compound & symmetry & case & method & remark & result \\
\hline
Ru₂CoPt₄Cu & P4/mmm, #123 & - & hybrid DFT (HSE06) & doubtful: it includes the strain energy of another functional's geometry & E_form -0.09 eV/atom \\
Ta₅WMn₄ & P4/mmm, #123 & at a pressure of 12 GPa & DFT (PBEsol) & - & D(E) averaged from about 0.2 eV below to about 0.2 eV above E_F 0.509 states/eV per atom \\
tungsten digermanide & P6₂22, #180 & - & DFT (PBEsol) & - & volume per atom 14.9 Å^3/atom \\
Hf₄Fe₃Pt & P4/mmm, #123 & - & DFT (r2SCAN) & - & D(E) averaged from about 0.2 eV below to about 0.2 eV above E_F 0.419 states/eV per atom \\
MgGeZnSe3 & P3m1 & at 0.5 GPa & WC & - & volume per atom 20.7 Å^3/atom \\
Cs4RbAgO2Se & P4/mmm & - & DFT (PBEsol) & doubtful & m_h* (harmonic average over directions) 1.470 mₑ \\
C₁₈H₈B₂N₄O₄ & P-1, #2 & at a pressure of 3 GPa & rVV10 & without LO-TO splitting & highest phonon wavenumber at q = 0 (without LO–TO splitting) 3225 cm^-1 \\
Na4HgP2 & R-3m & +0.75% uniaxial strain along [0001] & DFT (PBEsol) & - & strain averaged over the two transverse directions -0.131 % \\
LuSbO4 & I41/amd & - & PET-MAD-S 1.6+D3(BJ) (machine-learned potential) & - & lowest ω_opt(Γ) (< 0 if imaginary) 43.88 cm^-1 \\
Cd₃HfRh₈ & P3m1, #156 & - & MACE-MPA-0 (machine-learned potential) & - & elastic tensor component C44 20.63 GPa; Hill-averaged Poisson ratio 0.390; longitudinal wave velocity of the polycrystalline aggregate 4.215 km s⁻¹; transverse acoustic velocity v_T in polycrystalline form 1.792 km s⁻¹; Θ_D (elastic) 237.7 K \\
Cr3GeP & Cmcm & - & SevenNet-0 (machine-learned potential) & - & Hill shear modulus 35.79 GPa; VRH-averaged elastic modulus E 99.82 GPa; Hill-averaged Poisson ratio 0.394; longitudinal wave velocity of the polycrystalline aggregate 5.681 km s⁻¹; transverse acoustic velocity v_T in polycrystalline form 2.373 km s⁻¹; Θ_D (elastic) 335.1 K \\
Cd₅PbS₅Te & P3m1, #156 & - & DFT (PBEsol) & without LO-TO splitting & highest phonon wavenumber at q = 0 (without LO–TO splitting) 295 cm^-1 \\
KTlI₂ & R-3m, #166 & - & DFT (r2SCAN) & - & elastic tensor component C33 18.87 GPa; elastic tensor component C44 11.50 GPa; Hill-averaged Poisson ratio 0.304; longitudinal wave velocity of the polycrystalline aggregate 2.209 km s⁻¹; transverse acoustic velocity v_T in polycrystalline form 1.171 km s⁻¹; Θ_D (elastic) 110.0 K \\
CsK₂Ag₃C₆ & C2/m, #12 & - & DFT (r2SCAN) & - & E_form 0.27 eV/atom \\
PdTe₅ & C2/m, #12 & +2% biaxial strain parallel to (001), zero out-of-plane strain & DFT (r2SCAN) & - & power reflection coefficient at 589 nm 60.81 %; refractive index at 589 nm 3.343; imaginary refractive index (589 nm) 3.907; refractive index at 193 nm 1.460; imaginary refractive index (193 nm) 1.470 \\
CaScMn₂Ge₂ & P-3m1, #164 & ferromagnetic alignment & BEEF-vdW & - & D(E) averaged from about 0.4 eV below to about 0.4 eV above E_F 0.815 states/eV per atom; spin polarisation near the Fermi level -48.28 %; largest atomic spin magnetic moment 3.039 Bohr magnetons \\